Computed values

amorphous In-Ga-Zn oxide (In:Ga:Zn = 1:2:1), Ga atom (bonded to 4 O; 3.66 Å from the defect) at an O vacancy (charge 0; the missing O was bonded to 1 In, 1 Ga and 1 Zn; nearest metals In at 1.3 Å, Ga at 1.7 Å, Zn at 3.2 Å, In at 3.4 Å and Zn at 3.5 Å) by r2SCAN (remark: such values missed their lab check; a learned potential made the glass; includes a lasting rearrangement of the glass) -> quadrupole coupling C_Q of ⁷¹Ga 14.4 MHz, field-gradient asymmetry η 0.49
CuAu-I ordered InGaAs2 [P-4m2], Hg on Ga's site, an ordered alloy, in its lowest form at each charge by r2SCAN (remark: not checked against measurements) -> lowest principal value of the elastic dipole (positive if it expands the crystal) (charge -1, Fermi level at the valence band top) 3.6 eV, middle principal value of the elastic dipole (positive if it expands the crystal) (charge -1, Fermi level at the valence band top) 3.6 eV, highest principal value of the elastic dipole (positive if it expands the crystal) (charge -1, Fermi level at the valence band top) 5.2 eV
rutile GeO$_2$ [#136], Ru-for-Ge substitution (Ru$_\text{Ge}$), net spin 2 μB at charge 0 and 1 μB at charge -1 by HISS (remark: this method missed its lab check) -> transition level above valence band (0/-1) 3.32 eV, transition level below conduction band (0/-1) 1.72 eV
the reaction Hf(NH)F3* → HfF3* + NH* on Hf/N-terminated HfN(100) by harmonic transition-state theory on r2SCAN+rVV10//rev-vdW-DF2 (remark: the same calculation in rev-vdW-DF2 missed its lab check on barriers) -> log10 of the forward rate constant in s⁻¹ (200 °C) -12.2, log10 of the forward rate constant in s⁻¹ (300 °C) -7.6, log10 of the forward rate constant in s⁻¹ (400 °C) -4.4, log10 of the backward rate constant in s⁻¹ (300 °C, per site at unit coverages) 7.8
cubic NiAl [#221], random distribution of Pd on the Ni sublattice, 6.1 per 100 lattice sites, or 12% of the Ni sites by LDA on PBEsol geometries -> density of states at the Fermi level 0.38 states/(eV atom)
corundum (Al$_2$O$_3$), Ge-for-Al substitution (Ge$_\text{Al}$), net spin 0 μB at charge -1 and 1 μB at charge -2 by r2SCAN (remark: one charge is never the lowest (negative U); from an extrapolated curve; such barriers missed their lab check, and real ones can be far lower) -> classical capture barrier from the configuration-coordinate curves (electron capture at charge -1) 0.39 eV, Marcus capture barrier (electron capture at charge -1) 0.36 eV
sinoite (Si$_2$N$_2$O), C–C complex (C$_\text{N}$–C$_\text{N}$), charge 0, spin 1, about C1 symmetry by r2SCAN on HSE06 geometries -> net spin on all the C atoms 1.62 electrons, net spin on all the N atoms 0.15 electrons, net spin on all the O atoms 0.14 electrons, net spin on all the Si atoms 0.10 electrons
zinc-blende GaAs [#216], Sn–O complex (Sn$_\text{Ga}$–O$_\text{As}$), charge +1, spin 1/2, about C3v symmetry, nucleus: Sn with 3 As at 2.61 Å and 1 O at 2.97 Å, part of the defect and with the most spin by r2SCAN on HSE06 geometries (remark: this charge is never the stable one; the isotropic part lacks core polarization) -> isotropic ¹¹⁹Sn hyperfine coupling a -4742 MHz, axial ¹¹⁹Sn hyperfine coupling b (A∥ = a + 2b) -312 MHz
initially bare TiN(100), after adding 8.4 O per nm², one impact of a neutral 25 eV Ar atom, incident along the normal, aimed at a point 0.1 Å from the highest Ti atom, on a line that passes 0.10 Å from Ti at the top and 1.90 Å from O 0.2 Å above the top, slab at 0 K, depths below the host's highest atom, negative above it by r2SCAN molecular dynamics (remark: one trajectory, not a mean) -> kinetic energy of the slab (at 44.8 fs) 14.18 eV, kinetic energy of the slab (at 63.7 fs) 11.85 eV, kinetic energy of the slab (at 82 fs) 7.66 eV, kinetic energy of the slab (at 122.3 fs) 7.51 eV, kinetic energy of the slab (at 246.1 fs) 6.25 eV
Nb(110) with 0.8 Br per nm² on its terrace, etch step *NbBr2 + *Br → NbBr3(g) (the Nb is an adatom, and takes Br from the terrace), 1.23 nm² cell by transition-state theory on RPBE//r2SCAN+rVV10 (remark: not checked against measurements; a higher saddle may lie on the way; the products lie above the transition state) -> log10 of the rate constant of crossing the barrier in s⁻¹ (25 °C) 4.3, log10 of the rate constant of crossing the barrier in s⁻¹ (250 °C) 7.8, log10 of the rate constant of crossing the barrier in s⁻¹ (600 °C) 9.6
bare W(110), C atom (bonded to H, 2 C and Mo, and to W of the surface; C-C 1.45 to 1.53 Å, C-Mo 2.32 Å, C-surface W 2.33 Å) of intact adsorbed Mo(C6H6)2, coverage 0.88 per nm² by PBEsol ΔSCF on r2SCAN+rVV10 geometries (remark: its lab check passed, but had no case like this; partly dissociated, with a bond stretched by over 18%) -> core-level C 1s binding energy (from the Fermi level, calibrated to one measured line) 284.44 eV
protolytic elimination of CH$_4$ from SiH(CH$_3$)$_3$ + PH$_3$ to form CH$_3$SiH(CH$_3$)PH$_2$ in the gas phase by transition-state theory with Eckart tunneling on PBE0-D3(BJ)//ωB97X-D3(BJ) (remark: the same calculation in ωB97M-V missed its lab check on rates) -> log10 of the rate constant in cm³ molecule⁻¹ s⁻¹ (100 °C, high-pressure limit) -48.8, log10 of the rate constant in cm³ molecule⁻¹ s⁻¹ (200 °C, high-pressure limit) -41.3, log10 of the rate constant in cm³ molecule⁻¹ s⁻¹ (300 °C, high-pressure limit) -36.4, log10 of the rate constant in cm³ molecule⁻¹ s⁻¹ (400 °C, high-pressure limit) -32.9
the reaction SiHCl3* → SiHCl2* + Cl* on Si-terminated NbSi2(10-12) precovered with 13.7 Si per nm², 1.53 nm² cell by harmonic transition-state theory on r2SCAN+rVV10//rev-vdW-DF2 (remark: the same calculation in rev-vdW-DF2 missed its lab check on clean surfaces' barriers; the surface itself rearranges; the layer has a lower arrangement that the search missed) -> log10 of the backward rate constant in s⁻¹ (300 °C, per site at unit coverages) -5.2
amorphous indium gallium zinc oxide with an atomic ratio of In:Ga:Zn = 2:3:1, O atom (bonded to 3 Ga; 2.61 Å from the defect) at an O vacancy with one H 2.0 Å away (charge -1; as H on metal; the missing O was bonded to 1 In and 2 Ga; the metals nearest to the vacant site are In at 1.5 Å, Ga at 2.0 Å, Ga at 2.6 Å, Zn at 3.3 Å and Ga at 3.4 Å) by LAK on r2SCAN geometries (remark: such values missed their lab check; a learned potential made the glass; it may ionize in a larger cell; metals trap two of the electrons, and in HSE06 such forms are almost never as stable as charge +1) -> quadrupole coupling C_Q of ¹⁷O 4.42 MHz
hexagonal TaB$_2$ [#191], Sb-for-B substitution (Sb$_\text{B}$) by optB86b-vdW on r2SCAN geometries (remark: not checked against measurements) -> solution energy (against bulk Sb and bulk B) 10.29 eV
the aqueous equilibrium [Cd(HSO4)(H2O)5]⁺ ⇌ [Cd(SO4)(H2O)5] + H⁺, ligand, in any protonation state: sulfate by ωB97M-V/SMD//B3LYP-D4 with 12 explicit outer waters (remark: this method missed its lab check; the method's mean absolute error on like measurements is 1.6 log units) -> pKa at 25 °C -1.6, standard Gibbs energy of reaction at 25 °C -8.9 kJ/mol